formula & symmetry & method & result \\
\hline
C$_2$H$_2$N$_4$O$_3$ & P2$_1$/c, no. 14 & r2SCAN+rVV10 & stiffness matrix element C$_{11}$ 70.4 GPa; stiffness matrix element C$_{12}$ 16.7 GPa; stiffness matrix element C$_{13}$ 7.2 GPa; stiffness matrix element C$_{22}$ 23.7 GPa; stiffness matrix element C$_{23}$ 19.4 GPa; stiffness matrix element C$_{33}$ 28.0 GPa \\
Cs3Rb2NpF9 & P-3m1 & r2SCAN+U & volume per atom 25.4 Å³/atom \\